Simulation summary

At the PBEsol on r²SCAN geometries level, Si substituted at the Ta position in non-crystalline Ta36Si14N50 (arithmetic mean over sites) (remark: not checked against measurements; a learned potential made the glass; only 1 site gave a value; sites were chosen for an easy hop of the host's atom) shows a binding energy to a neighbouring Ta vacancy (positive if they attract) of -0.06 eV, a barrier to hop into a neighbouring Ta vacancy of 0.94 eV and an activation energy of the vacancy hop relative to Ta's own (barrier difference less binding) of 0.01 eV.
At the RPBE on r²SCAN geometries level, Si substituted at the Ta position in non-crystalline Ta50Si20N30 (arithmetic mean over sites) (remark: not checked against measurements; a learned potential made the glass; some hops differ from the host atom's; only 2 sites gave a value; sites were chosen for an easy hop of the host's atom) shows a binding energy to a neighbouring Ta vacancy (positive if they attract) of 0.15 eV.